Calculated properties

When a neutral native tellurium interstitial in Sc$_{3}$Te$_{4}$ (space group Pbam) (28-atom supercell) is calculated with MS0, the density of states within about 0.4 eV of the Fermi level is 0.238 states/eV per atom. When Al$_{4}$CuAgNi (space group Pm) is calculated with r2SCAN meta-GGA (remark: doubtful: it includes the strain energy of another functional's geometry), the formation energy is -0.13 eV per atom. When Ni$_{6}$Co$_{2}$FeMn (space group P2$_{1}$/m) is calculated with r2SCAN meta-GGA, the formation energy is -0.09 eV per atom. When phosphorus incorporated on the carbon sublattice (next to 3 Hf and 3 Zr) in Zr$_{3}$Hf$_{4}$C$_{2}$N$_{5}$ (space group Cm) (sublattice concentration 1/6) is calculated with r2SCAN meta-GGA, the density of states within about 0.4 eV of the Fermi level is 0.283 states/eV per atom.